A neutral Nb-on-W antisite in NbWMo6 (P4/mmm) (32-atom cell) was studied in HSE06, where its density of states within about 0.4 eV of the Fermi level equals 0.381 states/eV per atom.
Within rev-vdW-DF2, CrSb₃Se₈ (R-3m) is found to have a density of states within about 0.4 eV of the Fermi level of 0.363 states/eV per atom, a spin polarisation near the Fermi level of 0.77 % and a largest spin moment on one atom of 2.373 μB.
A Bi dopant on a W site in W₂MoReS₈ (Imm2) (1 in 4) was studied in HSE06, where its density of states within about 0.4 eV of the Fermi level equals 0.253 states/eV per atom.
Within r²SCAN, a Sb dopant on an Al site (site 1 of 3) in MnAl₆ (Cmcm) (1 in 24) is found to have a density of states within about 0.4 eV of the Fermi level of 0.283 states/eV per atom.
Zr2Co2Al (Immm) was studied in HSE06, where its density of states within about 0.4 eV of the Fermi level equals 0.561 states/eV per atom.
A neutral Mg-site vacancy in MgRhCu₂ (P4/mmm) (32-atom cell) was studied in HSE06, where its density of states within about 0.4 eV of the Fermi level equals 0.390 states/eV per atom.
An Al dopant on a Zn site in VNi₂Zn (P4/mmm) (1 in 8) was studied in HSE06, where its density of states within about 0.4 eV of the Fermi level equals 0.449 states/eV per atom.
Within r²SCAN+D3(BJ)-ATM, a neutral interstitial B atom in Pt₂Cu₃ (C2/m) (30-atom cell) is found to have a density of states within about 0.4 eV of the Fermi level of 0.489 states/eV per atom.
Within HSE06, Zr₂PtPd (Pmn2₁) is found to have a density of states within about 0.4 eV of the Fermi level of 0.531 states/eV per atom.
A S dopant on a P site in CaFeIrP₂ (I-4m2) (1 in 10) was studied in PBEsol (remark: doubtful: it relaxed to a cell whose proportions differ from the given one's by over 8%), where its density of states within about 0.4 eV of the Fermi level equals 0.505 states/eV per atom.
Fe2P-type Pt₂Ge was studied in HSE06, where its density of states within about 0.4 eV of the Fermi level equals 0.184 states/eV per atom.
Within MS0, ScTiMn₄ (F-43m) (remark: doubtful) is found to have a density of states within about 0.4 eV of the Fermi level of 0.591 states/eV per atom, a spin polarisation near the Fermi level of -3.94 % and a largest spin moment on one atom of 1.290 μB.
Ti4MoRu3 (P4/mmm) was studied in PBEsol, where its density of states within about 0.4 eV of the Fermi level equals 0.572 states/eV per atom.
A neutral Ir vacancy in IrNiSe4 (C2/m) (36-atom cell) was studied in r²SCAN+D3(BJ), where its density of states within about 0.4 eV of the Fermi level equals 0.413 states/eV per atom.
HfZr2O (C2) was studied in BLYP, where its density of states within about 0.4 eV of the Fermi level equals 0.681 states/eV per atom.
RhPdCuIn (F-43m) was studied in HSE03, where its density of states within about 0.4 eV of the Fermi level equals 0.211 states/eV per atom, its shear modulus (Hill average) equals 60.59 GPa, its Young's modulus (Hill average) equals 161.4 GPa, its elastic constant C11 equals 205.4 GPa, its elastic constant C12 equals 137.3 GPa and its elastic constant C44 equals 89.06 GPa.
Within HISS, Y6AlTe2 (P-62m) is found to have a density of states within about 0.4 eV of the Fermi level of 0.937 states/eV per atom.
Within TM, Mg3ZrPt2 (Pmc21) is found to have a density of states within about 0.4 eV of the Fermi level of 0.515 states/eV per atom.
Within LDA, a Co dopant on an Ir site in Ba₆IrPt₂ (R-3) (1 in 4) is found to have a density of states within about 0.4 eV of the Fermi level of 0.720 states/eV per atom.
Hf₄AlC₃ (P6₃/mmc) was studied in optPBE-vdW, where its density of states within about 0.4 eV of the Fermi level equals 0.218 states/eV per atom.
Within r²SCAN, a Ni dopant on a Pt site in VWRhPt (Pmmm) (1 in 8) is found to have a density of states within about 0.4 eV of the Fermi level of 0.611 states/eV per atom.
Fe substituting for V (site 3 of 5) in V11Ru (C2/m) (1 in 22) was studied in PBEsol, where its density of states within about 0.4 eV of the Fermi level equals 1.175 states/eV per atom.
Within HISS, Mo₃Ir₂Cu₃ (R32) is found to have a density of states within about 0.4 eV of the Fermi level of 0.482 states/eV per atom.
Within OFR2, Ta substituting for Sc in ScPtGa (Pnma) (1 in 8) is found to have a density of states within about 0.4 eV of the Fermi level of 0.497 states/eV per atom.
Within N12, a Sb dopant on a Ge site in Fe₆BGe₂ (P-62m) (1 in 6) is found to have a density of states within about 0.4 eV of the Fermi level of 0.813 states/eV per atom, a spin polarisation near the Fermi level of -55.17 %, a net spin moment of the cell of 36.93 μB and a largest spin moment on one atom of 2.219 μB.
AgAu₅Cu₁₀ (Immm) was studied in PBEsol+D3(BJ), where its density of states within about 0.4 eV of the Fermi level equals 0.261 states/eV per atom.
Sr₈AsP₅ (I-4) was studied in r²SCAN+SOC, where its density of states within about 0.4 eV of the Fermi level equals 0.857 states/eV per atom.
Within vdW-DF, Ti₄Nb₃C₃N₄ (I4mm) is found to have a density of states within about 0.4 eV of the Fermi level of 0.413 states/eV per atom.
Within PBEsol, Sr₂SnPbH₁₂ (R-3) is found to have a density of states within about 0.4 eV of the Fermi level of 0.073 states/eV per atom and an energy of mixing from SrPbH6 and SrSnH6 in the R-3 structure of 1.222 meV/atom.
Within LDA, a neutral C-site vacancy (site 2 of 3) in Ge₄Si₅C₃ (P3m1) (36-atom cell) is found to have a density of states within about 0.4 eV of the Fermi level of 0.256 states/eV per atom.
Within r²SCAN, a Cd dopant on a Ga site in MnCuGa (P-62m) (1 in 9) is found to have a density of states within about 0.4 eV of the Fermi level of 0.437 states/eV per atom, a spin polarisation near the Fermi level of -39.87 %, a net spin moment of the cell of 32.02 μB and a largest spin moment on one atom of 3.645 μB.
Within WC, Nb3Co3GeSi2 (P-6) is found to have a density of states within about 0.4 eV of the Fermi level of 0.830 states/eV per atom, a spin polarisation near the Fermi level of -5.16 % and a largest spin moment on one atom of 0.339 μB.